Calculated properties

BN (space group F-43m), S migration by the interstitial mechanism, path: the lowest for long-range travel, charge 0
functional: r2SCAN
remark: not checked against measurements
diffusion energy barrier: 4.84 eV
activation volume for migration (positive when the barrier increases with pressure): -0.4 Å³
minimum ∂Em/∂ε_biax over orientations, (001) plane, tensile strain positive: -162 meV/%
strain derivative of the migration barrier for biaxial strain in the (001) plane (tensile positive), maximum over orientations: 177 meV/%
lower limit over orientations of the slope of hopping barrier versus tensile strain, uniaxial loading along [110]: -123 meV/%
max. dE_m/dε over orientations (uniaxial stress ∥ [110], tensile ε > 0): 255 meV/%

wurtzite GaN co-doped with Zn (37.5% of cation sites) and W (12.5% of cation sites), stress-free, one quasi-random Ga24Zn18W6N48 cell, lowest unconstrained path found for polarization reversal in 48 formula units
functional: PBEsol
remark: not checked against measurements; a structure has almost no gap, so the k-mesh may be too coarse
polarization reversal barrier: 68.1 meV per formula unit

hydroxylated hexagonal La2O3(0001), with 10.0 OH per nm², C atom (in C2H5Al; bonded to 3 H and C) of the adsorbed product of the step O-H* + O-AlEt2* → (O)2AlEt* + C2H6 (earlier: AlEt3 monomer binds at O-H and loses Et as C2H6), coverage 0.83 per nm²
functional: r2SCAN on r2SCAN+rVV10 geometries
remark: one of several forms of this termination; the surface is metastable, as it has a lower form; the product may have lower forms
C Bader charge (ground state): 0.02 e

diamond (C), Ge–vacancy pair, charge 0, spin 1, about D3d symmetry, nucleus: C with 4 C at 1.53 to 1.56 Å, 1.53 Å from the atom with the most spin, mean of 6 alike
functional: HSE06
principal ¹³C hyperfine coupling constant of smallest magnitude: -3.58 MHz
middle principal component of the carbon-13 HFC tensor (ordered by magnitude): -4.89 MHz
A(¹³C) principal value (largest in magnitude): -5.00 MHz
core contribution to A_iso(¹³C): 0.31 MHz